Computed values

When a PtTe5(100) slab (Cmmm, #65) (6.2 Å thick film) is calculated with r2SCAN+SOC (remark: doubtful: it includes the strain energy of another functional's geometry), the E_surf is 0.55 J m⁻².